{"compound": "tetragonal YMg₂Pd₂", "space_group": "I4/mmm, No. 139", "method": "r²SCAN", "unscreened plasma energy of free electrons [eV]": 5.33, "least unscreened plasma energy over polarisations [eV]": 5.23, "lowest plasmon [eV]": 9.57, "plasmonic quality −ε1/ε2 at 633 nm": 1.4, "sunlight absorbed by an opaque piece [%]": 29, "daylight through a 10 nm film [%]": 43}
{"compound": "tetragonal Ba₂Au₃ZnBi₄", "space_group": "P4̄m2, No. 115", "method": "r2SCAN+rVV10", "field gradient Vzz (Ba) [×10²¹ V/m²]": -1.92, "field gradient's asymmetry (Ba)": 0.68, "quadrupole coupling size (Ba) [MHz]": 10.9, "highest NQR line (Ba) [MHz]": 5.88, "field gradient Vzz (Zn) [×10²¹ V/m²]": -1.46, "field gradient's asymmetry (Zn)": 0.00}
{"compound": "orthorhombic YCoRu", "space_group": "Imma, No. 74", "method": "r²SCAN", "colour CIELAB (L*)": 83, "colour CIELAB (a*)": 1, "colour CIELAB (b*)": 4, "colour CIELAB (C*)": 4}
{"compound": "monoclinic Y₄Mg₃Mn₂", "space_group": "P2/m, No. 10", "method": "r²SCAN", "log moment slope with log volume": 0.41, "hydrostatic bulk modulus [GPa]": 42.9}
{"compound": "monoclinic RbCr₃O₈", "space_group": "C2/m, No. 12", "method": "r2SCAN+U", "hole mass (along b) [m_e]": 7.7, "hole mass (along a) [m_e]": 11}
{"compound": "Na4AlCr3O8", "space_group": "R-3m", "method": "r2SCAN+U", "nearest neighbours (Al–O) [Å]": 1.95, "nearest neighbours (Cr–O) [Å]": 2.01, "nearest neighbours (Na–O) [Å]": 2.33}
{"compound": "Ti3Ta2Ge3", "space_group": "P63/mcm", "method": "r²SCAN", "unscreened plasma energy of free electrons [eV]": 2.57, "least unscreened plasma energy over polarisations [eV]": 1.82, "lowest plasmon [eV]": 19.50, "plasmonic quality −ε1/ε2 at 633 nm": 0.03, "sunlight absorbed by an opaque piece [%]": 44, "daylight through a 10 nm film [%]": 24}
{"compound": "K2Cu3P4O12F4", "space_group": "P21/c", "method": "r2SCAN+U", "other spins edge below the valence band top [eV]": 0.17, "other spins edge above the conduction band bottom [eV]": 0.20}
{"compound": "orthorhombic Ba₂BiInSe₅", "space_group": "Cmc2₁, No. 36", "method": "r2SCAN+rVV10", "quadrupole coupling size (In) [MHz]": 132, "highest NQR line (In) [MHz]": 20.5}
{"compound": "monoclinic RbFeInF₆", "space_group": "C2, No. 5", "method": "r2SCAN+U", "volume [Å³ per atom]": 18.1}
{"compound": "NiPd5", "space_group": "P4/mmm", "method": "r²SCAN", "log moment slope with log volume": 0.79, "hydrostatic bulk modulus [GPa]": 185}
{"compound": "rhombohedral LaBr₂F", "space_group": "R3m, No. 160", "method": "r2SCAN+rVV10", "field gradient Vzz (La) [×10²¹ V/m²]": 14.3, "field gradient's asymmetry (La)": 0.00, "quadrupole coupling size (La) [MHz]": 71.2, "highest NQR line (La) [MHz]": 15.3, "field gradient Vzz (F) [×10²¹ V/m²]": -4.98, "field gradient's asymmetry (F)": 0.00}
{"compound": "orthorhombic Na₄Ag₂BiAs", "space_group": "Amm2, No. 38", "method": "r²SCAN", "hole mass (along a) [m_e]": 0.40, "hole mass (along b) [m_e]": 0.53, "hole mass (along c) [m_e]": 1.5}
{"compound": "tetragonal CaNiRuGa₂", "space_group": "I4̄m2, No. 119", "system": "99Ru Mössbauer spectroscopy", "method": "r²SCAN", "isomer shift against Ru metal (Ru) [mm/s]": -0.37, "quadrupole coupling (Ru) [mm/s]": 0.39, "field gradient Vzz (Ru) [×10²¹ V/m²]": 5.05, "field gradient's asymmetry (Ru)": 0.00}
{"compound": "trigonal CdInAlCl₆", "space_group": "P312, No. 149", "method": "r2SCAN+rVV10", "formation energy [eV per atom]": -1.49}
{"compound": "hexagonal Y₃Mg₃Ir₂Ga", "space_group": "P6̄2m, No. 189", "method": "r²SCAN", "formation energy [eV per atom]": -0.61}
{"compound": "orthorhombic CsHgTe", "space_group": "Immm, No. 71", "method": "r2SCAN+rVV10", "mean Bader charge (Cs) [e]": 0.76, "mean Bader charge (Hg) [e]": -0.03, "mean Bader charge (Te) [e]": -0.73}
{"compound": "rhombohedral InBr₃", "space_group": "R3̄, No. 148", "method": "HSE", "calculated band gap [eV]": 3.81}
{"compound": "tetragonal CaY₄Se₅", "space_group": "I4/m, No. 87", "method": "r²SCAN", "field gradient Vzz (Ca) [×10²¹ V/m²]": -0.39, "field gradient's asymmetry (Ca)": 0.00, "quadrupole coupling size (Ca) [MHz]": 0.386, "highest NQR line (Ca) [MHz]": 0.083}
{"compound": "cubic Cs₂AgYI₆", "space_group": "Fm3̄m, No. 225", "method": "r2SCAN+rVV10", "energy above hull [meV/atom]": 17, "cohesive energy [eV/atom]": 3.21, "density [g/cm³]": 4.75, "formation energy with spin-orbit coupling [eV/atom]": -1.419}
{"compound": "InGa2Te3", "space_group": "C2/m", "method": "r2SCAN+rVV10", "hole mass (at 4° from the normal to the bc plane) [m_e]": 0.28, "hole mass (along b) [m_e]": 1.0, "hole mass (at 4° from c) [m_e]": 2.7}
{"compound": "orthorhombic Ni₂Si", "method": "r²SCAN", "reflectance (450 nm) [%]": 46, "reflectance (550 nm) [%]": 51, "reflectance (633 nm) [%]": 54, "reflectance (650 nm) [%]": 54}
{"compound": "triclinic Fe₆O₅F₇", "space_group": "P1, No. 1", "method": "r2SCAN+U", "electron mass (at 3° from [01−1]) [m_e]": 26}
{"compound": "orthorhombic LiTlPbO₄", "space_group": "Imma, No. 74", "method": "HSE", "calculated band gap [eV]": 1.96}